We ran RPBE//r2SCAN+rVV10 on the reaction O-H* + ZrCl4 → O-ZrCl3* + HCl (first ligand exchange) on hydroxylated α-Al2O3(0001) surface with 5.1 nm⁻² terminal and 5.1 nm⁻² bridging OH (1.37 nm² surface cell) (remark: not checked against measurements; includes a rearrangement of the surface; other bonds change too) and found that its adsorption energy before reaction (negative if bound) is 0.07 eV.
We ran rev-vdW-DF2//r2SCAN+rVV10 on the reaction Mg(C5H5)2(g) → MgC5H5* + C5H5* (dissociative adsorption; MgC5H5 goes to the N atom and C5H5 to the Al atom) at two top atoms that face each other across a trough (bare Al and bare N) on clean AlN(11-20) (1.07 nm² cell) (remark: not checked against measurements; crowded by its periodic images) and found that its adsorption energy before reaction (negative if bound) is -1.81 eV.
When the reaction O-SiH2(NHtBu)* + NH3 → O-SiH(NH2)(NHtBu)* + H2 (co-reactant's ligand exchange; following O-H* + SiH2(NHtBu)2 → O-SiH2(NHtBu)* + tBuNH2; the grafted Si is bonded to one O of the surface) on hydroxylated α-cristobalite SiO2(101) (single silanols, 4.9 OH/nm²) (1.63 nm² surface cell) is calculated with HSE06-D3(BJ)//r2SCAN+rVV10 with a CCSD(T) cluster correction (remark: not checked against measurements), the adsorption energy before reaction (negative if bound) is -0.69 eV and the reaction energy (from the separated reactants to the separated products) is -0.69 eV.
When the ligand transfer F* + SiCl2(CH3)2 → Cl* + SiFCl(CH3)2, which hands Cl to the added Ga atom (originally bonded to 6 F) on GaF3(01-12) with one added GaF3 unit (2.01 nm² cell) is calculated with rev-vdW-DF2//r2SCAN+rVV10 (remark: not checked against measurements), the adsorption energy before reaction (negative if bound) is -0.85 eV, the reaction energy (from the separated reactants to the adsorbed products, before desorption) is -0.24 eV and the reaction energy (from the separated reactants to the separated products, in the surface's lowest form found) is -0.76 eV.